First-principles data

rhombohedral cadmium metastannate, +2% uniaxial strain along [11-20] by hybrid DFT (HSE06) → theoretical smallest direct gap 2.818 eV, energy relative to the unstrained cell 2.949 meV/atom, uniaxial stress, positive in tension 3.699 GPa; vs experiment: unstrained CdSnO3 (ilmenite, R-3): band gap 3.07 eV
As2Se3 (space group P-3m1) by HSE06+D3(BJ) → theoretical smallest direct gap 0.802 eV; vs experiment: As2Se3 (phase not stated): smallest direct gap 2.2 eV (single crystal, optical absorption and photoconduction)
C10H10O4Se2 (space group P-1), on the lattice of C10H10O4S2 by rVV10 (remark: doubtful: the cell isn't fully relaxed) → hole mass (harmonic mean over directions) 1.184 m_e
Fe₂Mo (space group P6₃/mmc), +0.75% biaxial strain in the (11-20) plane by DFT-PBEsol (remark: doubtful) → density of states within about 0.4 eV of the Fermi level 1.222 states/eV per atom, spin polarisation near the Fermi level 10.01 %, largest spin moment on one atom 1.076 μB, energy relative to the unstrained cell 1.856 meV/atom, mean in-plane stress, positive in tension 3.661 GPa
ordered Sn₁.₅Ge₁.₅Cl₈ (space group P1), +4.5% uniaxial strain along [100] by r²SCAN+rVV10 → lattice constant a 6.614 Å, lattice constant b 6.954 Å, lattice constant c 13.02 Å, density 3.217 g/cm³, mean distance to the nearest neighbour 2.361 Å, shortest distance from Ge to its first shell of neighbours 2.184 Å
FeCo3Si2 (space group C2/m), at 5 GPa by hybrid DFT (HSE06) → density of states within about 0.2 eV of the Fermi level 0.094 states/eV per atom, spin polarisation near the Fermi level 100 %, largest spin moment on one atom 3.311 μB
ordered Cs₁.₅Li₁.₅As (space group R3̄m) by MACE-MPA-0 (machine-learned potential) → volume 34.7 Å³/atom
Co₃RhNi₂ (space group P3m1) by N12 (remark: doubtful: it includes the strain energy of another functional's geometry) → energy of formation 0.07 eV/atom